Sb incorporated on the La sublattice in A-type La2O3 (charge 0, atom: Sb with 4 O at 2.05 to 2.14 Å, part of the defect) was studied in PBEsol ΔSCF on r2SCAN geometries (remark: such values missed their lab check, which had only other elements), where its Sb 3d binding energy minus that of antimony substituting for lanthanum in charge state +2 equals -0.60 eV.

Within r2SCAN ΔSCF, Sb on Si's site next to Zn on Si's site in diamond cubic Si (space group Fd-3m) (charge -1, atom: Sb with 3 Si at 2.54 to 2.55 Å and 1 Zn at 2.57 Å, part of the defect) (remark: such values missed their lab check, which had only other elements; one k-point can split like atoms by about 0.3 eV) is found to have a Sb 3d binding energy minus that of antimony substituting for silicon in charge state +1 of -1.16 eV, an initial-state term of ΔE_B(Sb 3d) (reference: Sb on the Si site, defect charge +1) of -1.19 eV and a final-state component of the Sb 3d CLS (vs. Sb_Si with q = +1) of 0.03 eV.

Sb incorporated on the Hf sublattice in zircon-type HfSiO4 (charge -1, atom: Sb with 8 O at 2.24 to 2.42 Å, part of the defect) was studied in r2SCAN ΔSCF (remark: such values missed their lab check, which had only other elements), where its Sb 3d binding energy minus that of antimony substituting for hafnium in charge state +1 equals -2.89 eV, its initial-state term of ΔE_B(Sb 3d) (reference: Sb on the Hf site, defect charge +1) equals -3.23 eV and its final-state component of the Sb 3d CLS (vs. Sb_Hf with q = +1) equals 0.34 eV.

Sb incorporated on the Si sublattice in β-Si3N4 (charge -1, atom: Sb with 4 N at 2.04 to 2.53 Å, part of the defect) was studied in HSE06 ΔSCF on r2SCAN geometries (remark: such values missed their lab check, which had only other elements), where its Sb 3d binding energy minus that of antimony substituting for silicon in charge state +1 equals -2.61 eV.